{"compound": "LuNiAl", "space_group": "P-62m", "method": "r²SCAN", "compression modulus [GPa]": 109}
{"compound": "Ti5Si3(0001) [P6_3/mcm] grown on YNbO4(22-1) [C2/c]", "method": "r2SCAN+rVV10", "shortest nearest-neighbour distance across the interface [Å]": 1.90, "interface dipole potential step ΔV [eV]": -0.983}
{"compound": "strontium palladium silicide (SrPd2Si2)", "space_group": "I4/mmm", "method": "r²SCAN", "shear modulus G [GPa]": 47, "Young's modulus (Y) [GPa]": 122}
{"compound": "MoP(10-10) [P-6m2] grown on Ca2V2O7(101) [P-1]", "method": "r2SCAN+rVV10", "remark": "this method failed a lab check: work of separation", "separation work [J m⁻²]": 0.588}
{"compound": "γ-yttrium disilicate", "space_group": "P2_1/c", "method": "DD-RSH-CAM with spin-orbit coupling", "calculated E_g [eV]": 8.74}
{"compound": "Rb2Te(110) [Fm-3m] grown on CuInSe2(110) [I-42d]", "method": "r2SCAN+rVV10", "separation work [J m⁻²]": 0.636, "shortest nearest-neighbour distance across the interface [Å]": 2.84, "interface dipole potential step ΔV [eV]": -2.13}
{"compound": "F-43m InAs(110) on P21/c SrNb2O6(010)", "method": "r2SCAN+rVV10", "separation work [J m⁻²]": 0.301, "shortest nearest-neighbour distance across the interface [Å]": 1.86, "interface dipole potential step ΔV [eV]": 0.669}
{"compound": "HfZrO4(001) [P2_1] [ferroelectric hafnia (100)]/Si2N2O(110) [Cmc2_1] interface", "method": "r2SCAN+rVV10 with HSE06 band edges", "E_v(HfZrO4) - E_v(Si2N2O) [eV]": -1.46, "E_c(HfZrO4) - E_c(Si2N2O) [eV]": -2.39}
{"compound": "Fm-3m Na2O(111) on P-31m SrSb2O6(11-20)", "method": "r2SCAN+rVV10", "separation work [J m⁻²]": 1.47, "shortest nearest-neighbour distance across the interface [Å]": 1.94, "interface dipole potential step ΔV [eV]": -3.45}
{"compound": "R-3m TlSbTe2(10-14) on P-4m2 Si3Ge(112) [diamond structure (110)]", "method": "r2SCAN+rVV10", "separation work [J m⁻²]": 1.23, "shortest nearest-neighbour distance across the interface [Å]": 2.54, "interface dipole potential step ΔV [eV]": -0.849}
{"compound": "HfO2(111) [Fm-3m] grown on PbSe(100) [Fm-3m]", "method": "r2SCAN+rVV10", "separation work [J m⁻²]": 0.508, "shortest nearest-neighbour distance across the interface [Å]": 2.45, "interface dipole potential step ΔV [eV]": 0.353}
{"compound": "NaScO2(0001) [R-3m] grown on HfO2(101) [P4_2/nmc]", "method": "r2SCAN+rVV10", "separation work [J m⁻²]": 0.404, "shortest nearest-neighbour distance across the interface [Å]": 2.25, "interface dipole potential step ΔV [eV]": -1.02}
{"compound": "Au(111) [Fm-3m] on top of CsCuO(110) [Cmcm]", "method": "r2SCAN+rVV10 with HSE06 band edges", "remark": "this method failed a lab check: a barrier's change between two metals on one substrate", "electron injection barrier [eV]": 1.57, "hole injection barrier [eV]": 0.619}
{"compound": "TeO2(101) [P4_12_12]/Te2SO7(010) [Pmn2_1] interface", "method": "r2SCAN+rVV10 with HSE06 band edges", "E_v(TeO2) - E_v(Te2SO7) [eV]": 2.46, "E_c(TeO2) - E_c(Te2SO7) [eV]": 1.76}
{"compound": "W(100)/1L-SnO contact", "method": "r2SCAN+rVV10", "remark": "the sheet didn't stay whole", "work of adhesion W_adh for rigid separation [J m⁻²]": 2.52, "vertical separation d_z at the interface [Å]": 2.52, "work function Φ of the contact [eV]": 4.22, "ΔE_vac on adding the sheet [eV]": -0.0962}
{"compound": "Nb5B6(010) [Cmmm] grown on TlF(100) [Pbcm]", "method": "r2SCAN+rVV10", "remark": "this method failed a lab check: work of separation", "separation work [J m⁻²]": 1.37}
{"compound": "Cu3Au(111)–fluorite-structured PbF2(111) interface", "method": "r2SCAN+rVV10 with HSE06 band edges", "electron injection barrier [eV]": 2.21}
{"compound": "R3c BiAlO3(11-20) on Fd-3m Si(110)", "method": "r2SCAN+rVV10 with HSE06 band edges", "E_v(BiAlO3) - E_v(Si) [eV]": -2.79, "E_c(BiAlO3) - E_c(Si) [eV]": -0.225}
{"compound": "Sb2Se3(101) [Pnma]/RbLuSe2(10-11) [R-3m] interface", "method": "r2SCAN+rVV10 with HSE06 band edges", "E_v(Sb2Se3) - E_v(RbLuSe2) [eV]": -0.337, "E_c(Sb2Se3) - E_c(RbLuSe2) [eV]": -1.65}
{"compound": "P-6m2 GaSe(0001) on Fm-3m BaO(100)", "method": "r2SCAN+rVV10 with HSE06 band edges", "E_v(GaSe) - E_v(BaO) [eV]": -0.717, "E_c(GaSe) - E_c(BaO) [eV]": -2.16}
{"compound": "R32 Ni3S2(10-11) on I4/mmm NbPd3(001), fit 3", "method": "r2SCAN+rVV10", "separation work [J m⁻²]": 3.06, "shortest nearest-neighbour distance across the interface [Å]": 2.33, "work function difference (Ni3S2 minus NbPd3) [eV]": -0.0272}
{"compound": "NiSb(10-10) [P6_3/mmc] grown on C(100) [Fd-3m]", "method": "r2SCAN+rVV10", "remark": "this method failed a lab check: work of separation", "separation work [J m⁻²]": 1.99}
{"compound": "RuAl(110) [Pm-3m] grown on VFeSb(110) [F-43m]", "method": "r2SCAN+rVV10", "shortest nearest-neighbour distance across the interface [Å]": 2.47, "interface dipole potential step ΔV [eV]": 0.582}
{"compound": "Fm-3m Al(100) on Pnma BeAl2O4(100)", "method": "r2SCAN+rVV10 with HSE06 band edges", "remark": "this method failed a lab check: a barrier's change between two metals on one substrate", "electron injection barrier [eV]": 3.09, "hole injection barrier [eV]": 5.31}